Calculated properties

| crystal | space group | functional | result |
|---|---|---|---|
| AlRuLa | Pnma, no. 62 | r2SCAN | mean Bader basin volume (La) 21.3 Å³; mean Bader basin volume (Ru) 28.4 Å³; mean Bader basin volume (Al) 12.0 Å³ |
| La5Sb4S | I4/m, no. 87 | r2SCAN+rVV10 | mean Bader basin volume (La) 24.2 Å³; mean Bader basin volume (Sb) 43.7 Å³; mean Bader basin volume (S) 33.2 Å³ |
| SnZnYb | P63mc, no. 186 | r2SCAN | mean Bader basin volume (Yb) 17.4 Å³; mean Bader basin volume (Zn) 19.5 Å³; mean Bader basin volume (Sn) 31.4 Å³ |
| Ni2SrSi2 | Fddd, no. 70 | r2SCAN | mean Bader basin volume (Sr) 17.8 Å³; mean Bader basin volume (Ni) 16.0 Å³; mean Bader basin volume (Si) 18.3 Å³ |
| PtLu3 | Pnma, no. 62 | r2SCAN | mean Bader basin volume (Lu) 21.5 Å³; mean Bader basin volume (Pt) 36.6 Å³ |
| Zn5NbHf4 | P4/mmm, no. 123 | r2SCAN | mean Bader basin volume (Hf) 16.5 Å³; mean Bader basin volume (Nb) 17.2 Å³; mean Bader basin volume (Zn) 18.0 Å³ |
| RuV3Ti2 | P63/mmc, no. 194 | r2SCAN | mean Bader basin volume (Ti) 11.4 Å³; mean Bader basin volume (V) 14.3 Å³; mean Bader basin volume (Ru) 23.0 Å³ |
| Al7InLa8O24 | Pm-3m, no. 221 | r2SCAN | mean Bader basin volume (La) 17.1 Å³; mean Bader basin volume (In) 9.3 Å³; mean Bader basin volume (Al) 3.1 Å³; mean Bader basin volume (O) 11.8 Å³ |
| ordered Sr1.5Ca1.5Ag2 | Amm2, no. 38 | r2SCAN | mean Bader basin volume (Sr) 23.4 Å³; mean Bader basin volume (Ca) 24.6 Å³; mean Bader basin volume (Ag) 43.6 Å³ |
| AuUSb2 | P4/nmm, no. 129 | r2SCAN | mean Bader basin volume (U) 22.3 Å³; mean Bader basin volume (Au) 21.9 Å³; mean Bader basin volume (Sb) 27.4 Å³ |
| YVSe2S2 | P-1 | r2SCAN+rVV10 | mean Bader basin volume (Y) 14.9 Å³; mean Bader basin volume (V) 10.0 Å³; mean Bader basin volume (Se) 34.1 Å³; mean Bader basin volume (S) 30.3 Å³ |
| ZnCa2SrF8 | P2/m, no. 10 | r2SCAN | mean Bader basin volume (Sr) 15.6 Å³; mean Bader basin volume (Ca) 11.5 Å³; mean Bader basin volume (Zn) 9.3 Å³; mean Bader basin volume (F) 14.1 Å³ |
| double perovskite IrSm2LiO6 | - | r2SCAN | mean Bader basin volume (Li) 2.9 Å³; mean Bader basin volume (Sm) 14.7 Å³; mean Bader basin volume (Ir) 10.9 Å³; mean Bader basin volume (O) 12.4 Å³ |
| GaZn5Au6 | Cmmm, no. 65 | r2SCAN | mean Bader basin volume (Au) 20.0 Å³; mean Bader basin volume (Zn) 11.3 Å³; mean Bader basin volume (Ga) 12.5 Å³ |
| OsZnYb2O6 | C2/m, no. 12 | r2SCAN | mean Bader basin volume (Yb) 13.3 Å³; mean Bader basin volume (Zn) 8.4 Å³; mean Bader basin volume (Os) 10.7 Å³; mean Bader basin volume (O) 11.9 Å³ |
| C18H14BrNO | P21, no. 4 | r2SCAN+rVV10 | mean Bader basin volume (C) 10.1 Å³; mean Bader basin volume (H) 6.3 Å³; mean Bader basin volume (O) 18.2 Å³; mean Bader basin volume (N) 13.4 Å³; mean Bader basin volume (Br) 35.3 Å³ |
| LaCoNiAs2 | P4/nmm | r2SCAN | mean Bader basin volume (La) 20.2 Å³; mean Bader basin volume (Co) 13.3 Å³; mean Bader basin volume (Ni) 13.1 Å³; mean Bader basin volume (As) 19.1 Å³ |
| Cu2MgY6 | Immm, no. 71 | r2SCAN | mean Bader basin volume (Y) 24.1 Å³; mean Bader basin volume (Mg) 37.9 Å³; mean Bader basin volume (Cu) 30.0 Å³ |
| Ir3CrNa4S8 | R-3m, no. 166 | r2SCAN | mean Bader basin volume (Na) 9.0 Å³; mean Bader basin volume (Cr) 10.1 Å³; mean Bader basin volume (Ir) 16.2 Å³; mean Bader basin volume (S) 23.8 Å³ |
| Ga3AgLa3 | C2/m, no. 12 | r2SCAN | mean Bader basin volume (La) 25.7 Å³; mean Bader basin volume (Ag) 25.0 Å³; mean Bader basin volume (Ga) 27.3 Å³ |
| AuCH5SBr3 | P1, no. 1 | r2SCAN+rVV10 | mean Bader basin volume (Au) 23.1 Å³; mean Bader basin volume (C) 10.6 Å³; mean Bader basin volume (H) 5.5 Å³; mean Bader basin volume (S) 21.0 Å³; mean Bader basin volume (Br) 33.4 Å³ |
| Rh5Zn2SnB2 | P4/mbm | r2SCAN | mean Bader basin volume (Rh) 15.9 Å³; mean Bader basin volume (Zn) 11.7 Å³; mean Bader basin volume (Sn) 14.7 Å³; mean Bader basin volume (B) 6.8 Å³ |
| Au5Y4La | P4/mmm, no. 123 | r2SCAN | mean Bader basin volume (La) 23.0 Å³; mean Bader basin volume (Y) 15.6 Å³; mean Bader basin volume (Au) 30.4 Å³ |
| Hf2Pt2GaSb | I-42d | r2SCAN | mean Bader basin volume (Hf) 14.4 Å³; mean Bader basin volume (Pt) 26.1 Å³; mean Bader basin volume (Ga) 17.1 Å³; mean Bader basin volume (Sb) 24.1 Å³ |
| FeBaK2O4 | I-4, no. 82 | r2SCAN+U | mean Bader basin volume (K) 19.6 Å³; mean Bader basin volume (Ba) 25.6 Å³; mean Bader basin volume (Fe) 10.3 Å³; mean Bader basin volume (O) 17.5 Å³ |
| Tm3PbC | Pm-3m | r2SCAN | mean Bader basin volume (Tm) 17.0 Å³; mean Bader basin volume (Pb) 42.2 Å³; mean Bader basin volume (C) 17.6 Å³ |
| C14H10N2O5Zn | P2/c | r2SCAN+rVV10 | mean Bader basin volume (N) 14.1 Å³; mean Bader basin volume (H) 5.4 Å³; mean Bader basin volume (Zn) 9.8 Å³; mean Bader basin volume (C) 9.9 Å³; mean Bader basin volume (O) 15.8 Å³ |
| ScCe3Tl3S8 | R-3m, no. 166 | r2SCAN+rVV10 | mean Bader basin volume (Tl) 31.2 Å³; mean Bader basin volume (Ce) 19.6 Å³; mean Bader basin volume (Sc) 10.5 Å³; mean Bader basin volume (S) 31.0 Å³ |
| CuPdAs6 | C2/m, no. 12 | r2SCAN | mean Bader basin volume (Pd) 18.1 Å³; mean Bader basin volume (Cu) 13.0 Å³; mean Bader basin volume (As) 21.3 Å³ |
| C7H4CoO2S | C2/c, no. 15 | r2SCAN+rVV10 | mean Bader basin volume (Co) 10.8 Å³; mean Bader basin volume (H) 7.2 Å³; mean Bader basin volume (C) 10.2 Å³; mean Bader basin volume (O) 13.9 Å³; mean Bader basin volume (S) 24.0 Å³ |
| CoRh2TeO8 | Cmmm | r2SCAN+U | mean Bader basin volume (Co) 8.2 Å³; mean Bader basin volume (Rh) 11.0 Å³; mean Bader basin volume (Te) 8.9 Å³; mean Bader basin volume (O) 11.2 Å³ |
| HgPdRh2O6 | Cmmm | r2SCAN | mean Bader basin volume (Hg) 16.9 Å³; mean Bader basin volume (Pd) 15.3 Å³; mean Bader basin volume (Rh) 10.9 Å³; mean Bader basin volume (O) 10.2 Å³ |